Calculated properties

monoclinic B2Cu2S5Zn (space group P21, no. 4), spin-unpolarized | r2SCAN meta-GGA | ΔEf: -0.50 eV atom⁻¹